Calculated properties

Formula & System & Method & Remark & ΔG⦵ at 25 °C [kJ/mol] \\
\hline
aqueous conversion of [Ce(C4H4O6)(OH)(H2O)5] (distorted pentagonal bipyramidal, doublet, ligand bound by 1 carboxyl O, protonated at alcohol O ×2) to [Ce(C4H4O6)(OH)(H2O)4] (dodecahedral, doublet, ligand bound by 1 alcohol OH and 2 carboxyl O, protonated at alcohol O and coordinated alcohol O) & balanced by liquid water; ligand, in any protonation state: L-tartrate & LC-ωPBE-D3(BJ)/SMD//B3LYP-D4 with no outer waters & not checked against measurements & -1.1 \\
aqueous conversion of [LaF2(OH)(H2O)4] (capped octahedral, singlet) to [LaF2(OH)(H2O)5] (square antiprismatic, singlet) & balanced by liquid water & ωB97M-V/SMD//B3LYP-D4 with 12 explicit outer waters and a learned potential's vibrations & not checked against measurements; unsure by about 10 kJ/mol & 28.0 \\
aqueous conversion of [Cu(C4H4O5)(H2O)2]⁻ (T-shaped, singlet, ligand bound by 1 carboxyl O, protonated at alcohol O) to [Cu(C4H4O5)(H2O)]⁻ (T-shaped, singlet, ligand bound by 1 alcohol OH and 1 carboxyl O, protonated at coordinated alcohol O) & balanced by liquid water; ligand, in any protonation state: L-malate & ωB97M-V/SMD//B3LYP-D4 with 12 explicit outer waters and a learned potential's vibrations & not checked against measurements; unsure by about 10 kJ/mol & 10.0 \\
aqueous conversion of [Sn(H2PO4)2(OH)2(H2O)2] (octahedral, singlet, ligand bound by 2 phosphoryl O, protonated at phosphoryl O ×4) to [Sn(H2PO4)(H3PO4)(OH)3(H2O)] (octahedral, singlet, ligand bound by 2 phosphoryl O, protonated at phosphoryl O ×5) & balanced by liquid water; ligand, in any protonation state: phosphate & PBE0-D3(BJ)/SMD//B3LYP-D4 with no outer waters & not checked against measurements & 4.1 \\
aqueous conversion of [VF3(OH)(H2O)2]⁻ (distorted octahedral, triplet) to [VF3(OH)(H2O)]⁻ (trigonal bipyramidal, triplet) & balanced by liquid water & ωB97M-V/SMD//B3LYP-D4 with no outer waters & not checked against measurements & -3.8 \\
aqueous conversion of [Zr(C2H5O2)(OH)(H2O)5]²⁺ (distorted capped octahedral, singlet, ligand bound by 1 alcohol O, protonated at alcohol O) to [Zr(C2H5O2)(OH)(H2O)4]²⁺ (octahedral, singlet, ligand bound by 1 alcohol O, protonated at alcohol O) & balanced by liquid water; ligand, in any protonation state: ethylene glycol & LC-ωPBE-D3(BJ)/SMD//B3LYP-D4 with no outer waters & not checked against measurements & -8.1 \\
aqueous conversion of [Sn(C3H4N2)2(H2O)3]²⁺ (roughly square pyramidal, singlet, ligand bound by 2 ring N, protonated at ring N ×2) to [Sn(C3H4N2)2(H2O)]²⁺ (trigonal pyramidal, singlet, ligand bound by 2 ring N, protonated at ring N ×2) & balanced by liquid water; ligand, in any protonation state: pyrazole & LC-ωPBE-D3(BJ)/SMD//B3LYP-D4 with no outer waters & not checked against measurements & -6.4 \\
the aqueous conversion of [Cu(C2H4NO2)(H2O)] (distorted T-shaped, singlet, ligand bound by 1 O on N and 1 carbonyl O, protonated at amide N) to [Cu(C2H4NO2)(H2O)2] (T-shaped, singlet, ligand bound by 1 amide N, protonated at O on N) & balanced by liquid water; ligand, in any protonation state: acetohydroxamate & r2SCAN-D4/SMD//B3LYP-D4 with no outer waters & not checked against measurements & 11.8 \\
aqueous conversion of [WCl2(OH)2(H2O)2] (octahedral, triplet) to [WOCl2(H2O)3] (octahedral, singlet) & balanced by liquid water & ωB97M-V/SMD//B3LYP-D4 with no outer waters & not checked against measurements & 21.9 \\
aqueous conversion of [Sr(C2H4NO2)(OH)(H2O)6] (distorted dodecahedral, singlet, ligand bound by 1 carboxyl O) to [Sr(C2H4NO2)(OH)(H2O)4] (octahedral, singlet, ligand bound by 1 carboxyl O) & balanced by liquid water; ligand, in any protonation state: glycinate & PBE0-D3(BJ)/SMD//B3LYP-D4 with no outer waters & not checked against measurements & 4.9 \\
aqueous conversion of [Hg(C2H3O2)(OH)(H2O)2] (distorted seesaw, singlet, ligand bound by 1 carboxyl O) to [Hg(C2H3O2)(OH)] (linear, singlet, ligand bound by 1 carboxyl O) & balanced by liquid water; ligand, in any protonation state: acetate & PBE0-D3(BJ)/SMD//B3LYP-D4 with no outer waters & not checked against measurements & -19.0 \\
aqueous conversion of [Ag(NO3)2(H2O)2]⁻ (roughly seesaw, singlet, ligand bound by 2 O) to [Ag(NO3)2]⁻ (linear, singlet, ligand bound by 2 O) & balanced by liquid water; ligand, in any protonation state: nitrate & r2SCAN-D4/SMD//B3LYP-D4 with no outer waters & not checked against measurements & -14.5 \\
aqueous conversion of [WF(OH)3(H2O)2] (distorted octahedral, triplet) to [WF(OH)3(H2O)] (trigonal bipyramidal, triplet) & balanced by liquid water & PBE0-D3(BJ)/SMD//B3LYP-D4 with no outer waters & not checked against measurements & -4.2 \\
the aqueous conversion of [Zn(NO3)3(H2O)3]⁻ (octahedral, singlet, ligand bound by 3 O) to [Zn(NO3)3(H2O)2]⁻ (octahedral, singlet, ligand bound by 4 O) & balanced by liquid water; ligand, in any protonation state: nitrate & ωB97M-V/SMD//B3LYP-D4 with no outer waters & not checked against measurements & -2.6 \\
aqueous conversion of [Cr(C2H5O7P2)(H2O)4] (octahedral, quartet, ligand bound by 2 phosphoryl O, protonated at alcohol O and phosphoryl O) to [Cr(C2H6O7P2)(OH)(H2O)3] (octahedral, quartet, ligand bound by 2 phosphoryl O, protonated at alcohol O and phosphoryl O ×2) & balanced by liquid water; ligand, in any protonation state: 1-hydroxyethane-1,1-diphosphonate & r2SCAN-D4/SMD//B3LYP-D4 with no outer waters & not checked against measurements & -0.4 \\
aqueous conversion of [Ta(C6H4O2)2(OH)(H2O)2] (pentagonal bipyramidal, singlet, ligand bound by 4 phenolic O) to [Ta(C6H4O2)(C6H5O2)(OH)2(H2O)] (octahedral, singlet, ligand bound by 3 phenolic O, protonated at phenolic O) & balanced by liquid water; ligand, in any protonation state: catecholate & ωB97M-V/SMD//B3LYP-D4 with 12 explicit outer waters and a learned potential's vibrations & not checked against measurements; unsure by about 10 kJ/mol & 7.0 \\
aqueous conversion of [Ca(C3H3O4)(H2O)6]⁺ (dodecahedral, singlet, ligand bound by 2 carboxyl O, protonated at carboxyl O) to [Ca(C3H3O4)(H2O)5]⁺ (pentagonal bipyramidal, singlet, ligand bound by 2 carboxyl O, protonated at carboxyl O) & balanced by liquid water; ligand, in any protonation state: malonate & PBE0-D3(BJ)/SMD//B3LYP-D4 with no outer waters & not checked against measurements & 9.3 \\
aqueous conversion of [Fe(C2H3O2)2(H2O)4] (octahedral, quintet, ligand bound by 2 carboxyl O) to [Fe(C2H3O2)2(H2O)3] (octahedral, quintet, ligand bound by 3 carboxyl O) & balanced by liquid water; ligand, in any protonation state: acetate & ωB97M-V/SMD//B3LYP-D4 with no outer waters & not checked against measurements & -4.3 \\
aqueous conversion of [Pb(C6H5O2)(H2O)2]⁺ (seesaw, singlet, ligand bound by 1 phenolic O and 1 phenolic OH, protonated at coordinated phenolic O) to [Pb(C6H5O2)(H2O)5]⁺ (pentagonal pyramidal, singlet, ligand bound by 1 phenolic O, protonated at phenolic O) & balanced by liquid water; ligand, in any protonation state: catecholate & ωB97M-V/SMD//B3LYP-D4 with 12 explicit outer waters and a learned potential's vibrations & not checked against measurements; unsure by about 10 kJ/mol & 13.0 \\
aqueous conversion of [Pt(C2O4)(OH)2(H2O)2] (octahedral, singlet, ligand bound by 2 carboxyl O) to [Pt(C2HO4)(OH)3(H2O)2] (octahedral, singlet, ligand bound by 1 carboxyl O, protonated at carboxyl O) & balanced by liquid water; ligand, in any protonation state: oxalate & PBE0-D3(BJ)/SMD//B3LYP-D4 with no outer waters & not checked against measurements & 29.3 \\
aqueous conversion of [Cr(C2H3O2)2(H2O)4]⁺ (octahedral, quartet, ligand bound by 2 carboxyl O) to [Cr(C2H3O2)2(H2O)3]⁺ (octahedral, quartet, ligand bound by 3 carboxyl O) & balanced by liquid water; ligand, in any protonation state: acetate & LC-ωPBE-D3(BJ)/SMD//B3LYP-D4 with no outer waters & not checked against measurements & 12.6 \\
the aqueous conversion of [TiO(C2H6O2)(H2O)3]²⁺ (distorted octahedral, singlet, ligand bound by 2 alcohol OH, protonated at coordinated alcohol O ×2) to [TiO(C2H6O2)(H2O)4]²⁺ (octahedral, singlet, ligand bound by 1 alcohol OH, protonated at alcohol O and coordinated alcohol O) & balanced by liquid water; ligand, in any protonation state: ethylene glycol & LC-ωPBE-D3(BJ)/SMD//B3LYP-D4 with no outer waters & not checked against measurements & 18.0 \\
aqueous conversion of [Ag(C2HO4)(H2O)2] (distorted T-shaped, singlet, ligand bound by 1 carboxyl O, protonated at carboxyl O) to [Ag(C2HO4)(H2O)] (T-shaped, singlet, ligand bound by 2 carboxyl O, protonated at carboxyl O) & balanced by liquid water; ligand, in any protonation state: oxalate & LC-ωPBE-D3(BJ)/SMD//B3LYP-D4 with no outer waters & not checked against measurements & -7.8 \\
aqueous conversion of [Ce(C2H3O2)2(H2O)6]²⁺ (bicapped square antiprismatic, singlet, ligand bound by 4 carboxyl O) to [Ce(C2H3O2)2(H2O)7]²⁺ (capped square antiprismatic, singlet, ligand bound by 2 carboxyl O) & balanced by liquid water; ligand, in any protonation state: acetate & LC-ωPBE-D3(BJ)/SMD//B3LYP-D4 with no outer waters & not checked against measurements & 19.3 \\
aqueous conversion of [Zr(C2O4)2(OH)(H2O)3]⁻ (dodecahedral, singlet, ligand bound by 4 carboxyl O) to [Zr(C2O4)2(OH)(H2O)]⁻ (octahedral, singlet, ligand bound by 4 carboxyl O) & balanced by liquid water; ligand, in any protonation state: oxalate & ωB97M-V/SMD//B3LYP-D4 with no outer waters & not checked against measurements & 6.4 \\
aqueous conversion of [TiCl2(OH)2(H2O)2]⁻ (distorted octahedral, doublet) to [TiCl2(OH)2(H2O)]⁻ (trigonal bipyramidal, doublet) & balanced by liquid water & PBE0-D3(BJ)/SMD//B3LYP-D4 with no outer waters & not checked against measurements & -5.5 \\
aqueous conversion of [ScCl(H2O)5]²⁺ (octahedral, singlet) to [ScCl(H2O)7]²⁺ (square antiprismatic, singlet) & balanced by liquid water & r2SCAN-D4/SMD//B3LYP-D4 with no outer waters & not checked against measurements & 15.1 \\
the aqueous conversion of [Co(C6H12NO4)(H2O)2]⁺ (distorted octahedral, quartet, ligand bound by 2 alcohol OH, 1 amine N and 1 carboxyl O, protonated at coordinated alcohol O ×2) to [Co(C6H12NO4)(H2O)]⁺ (trigonal bipyramidal, quartet, ligand bound by 2 alcohol OH, 1 amine N and 1 carboxyl O, protonated at coordinated alcohol O ×2) & balanced by liquid water; ligand, in any protonation state: bicinate & LC-ωPBE-D3(BJ)/SMD//B3LYP-D4 with no outer waters & not checked against measurements & 4.1 \\
aqueous conversion of [Pd(SO4)2(H2O)2]²⁻ (square planar, singlet, ligand bound by 2 sulfuryl O) to [Pd(SO4)2(H2O)]²⁻ (square planar, singlet, ligand bound by 3 sulfuryl O) & balanced by liquid water; ligand, in any protonation state: sulfate & r2SCAN-D4/SMD//B3LYP-D4 with no outer waters & not checked against measurements & -2.4 \\
aqueous conversion of [Fe(C6H15NO3)(H2O)5]³⁺ (octahedral, sextet, ligand bound by 1 alcohol O, protonated at alcohol O ×2 and amine N) to [Fe(C6H16NO3)(OH)(H2O)4]³⁺ (octahedral, sextet, ligand bound by 1 alcohol OH, protonated at alcohol O ×2, amine N and coordinated alcohol O) & balanced by liquid water; ligand, in any protonation state: triethanolamine & ωB97M-V/SMD//B3LYP-D4 with no outer waters & not checked against measurements & 16.8 \\
the aqueous conversion of [RuO3(C2H5NO2)(H2O)] (trigonal bipyramidal, triplet, ligand bound by 1 amine N, protonated at carboxyl O) to [RuO2(C2H5NO2)(OH)2] (trigonal bipyramidal, singlet, ligand bound by 1 carboxyl O, protonated at amine N) & balanced by liquid water; ligand, in any protonation state: glycinate & ωB97M-V/SMD//B3LYP-D4 with no outer waters & not checked against measurements & 0.9 \\
aqueous conversion of [Hg(C6H5N3)(H2O)5]²⁺ (distorted octahedral, singlet, ligand bound by 1 ring N, protonated at ring N) to [Hg(C6H5N3)(H2O)3]²⁺ (seesaw, singlet, ligand bound by 1 ring N, protonated at ring N) & balanced by liquid water; ligand, in any protonation state: benzotriazole & ωB97M-V/SMD//B3LYP-D4 with no outer waters & not checked against measurements & -1.6 \\